Simulation summary

Formula; Space group; System; Method; Remark; Result
RhSn2; Fm-3m; (311) surface, film 11.4 angstroms in thickness; r2SCAN; -; surface energy per unit area 1.1 J/m²
KZnP; P63/mmc; (11-20) surface, 6.1 Å film; HSE06; -; calculated band gap E_g 1.8 eV
Ca6Mg2O; Fm-3m; -; mBEEF; -; density of states within about 0.2 eV of the Fermi energy 0.627 states/eV per atom
In3Ir2Mg3Pd; -; (10-10) thin film, about 13 Å thick, orientation given in the ordered crystal's axes, with mercury in place of the outermost indium; optB86b-vdW; -; calculated band gap E_g 0.0 eV
Sc3Se; -; (001) thin film, about 8 Å thick, with indium in place of the outermost scandium; AM05; -; density of states within about 0.2 eV of the Fermi energy 0.754 states/eV per atom
Nb4RhTi4; I4/mmm; neutral Nb_Ti defect, 27 atoms/cell; HSE12s; -; density of states within about 0.4 eV of the Fermi energy 1.094 states/eV per atom
Zr3Ti5Au2Ag2; Imm2; -; r2SCAN; -; formation enthalpy -0.2 eV/atom
MnRhZr2; P4/mmm; (110) surface, film 11.3 angstroms in thickness; PBEsol; -; surface energy per unit area 2.2 J/m²
AlBaCuSi2; I-4m2; (100) surface, film 6.5 angstroms in thickness; HSE06; doubtful: the average over energy may be far from the value at the Fermi level itself, and can even change the other way; density of states within about 0.2 eV of the Fermi energy 0.319 states/eV per atom
Au2MgSc; -; (110) thin film, about 9 Å thick, with zinc in place of the outermost gold; mBEEF; -; density of states within about 0.2 eV of the Fermi energy 0.647 states/eV per atom
ScPdNiSi3; C2/m; In substituting for Pd, 1 in 8; r2SCAN; -; "a 5.470 Å; cell length b 5.468 Å; lattice parameter c 12.45 Å; ⟨d⟩ from the doped site to its 8 NNs 2.667 Å; ΔV/V (per-atom volumes) 1.266 %"
Al2LaY4; R-3m; (10-11) surface, film 4.5 angstroms in thickness; PBEsol; -; surface energy per unit area 1.4 J/m²
WSi; P4/nmm; As substituting for Si, 1 in 16; HSE06; -; density of states within about 0.4 eV of the Fermi energy 0.235 states/eV per atom
AlHf3Ru4; R-3m; neutral Al_Hf defect (14-fold site), 32 atoms/cell; r2SCAN; -; "mean outward displacement of first-shell atoms from the defect site -0.037 Å; greatest distance moved by any host atom 0.114 Å"
Co2MoNi; I-4m2; -; PBEsol; -; calculated band gap E_g 0.0 eV
Ge3Si11; Cm; neutral Si_Ge defect (site 3 of 3), Si-rich limit, 28-atom supercell; vdW-DF3-opt1; doubtful: it includes the strain energy of another functional's geometry; E_f 0.0 eV